Crystal; Symmetry; Method; Magnetic moment per atom [μB/atom]
Eu₂AsO₇C; No. 2; r2SCAN; 1.2
GaNi₉Hf₂; No. 123; r2SCAN; 0.0
SnCrKO₄; No. 6; r2SCAN+U; 0.0
EuLaGe₂O₇; No. 5; r2SCAN; 0.5
FeSeO₄F; No. 2; r2SCAN+U; 0.0
MnCd₅Cl₁₂; No. 12; r2SCAN+U+rVV10; 0.3
CeCa₂Br₆; No. 12; r2SCAN+rVV10; 0.2
CrSnRuO6; P42nm; r2SCAN+U; 0.0
Pt₅Gd₃; No. 189; r2SCAN; 0.0
PuPtGeH; P-6m2; r2SCAN; 0.0
NiCo₂Ti₃; No. 164; r2SCAN; 0.1
Pu₃CuS₆; No. 36; r2SCAN; 1.3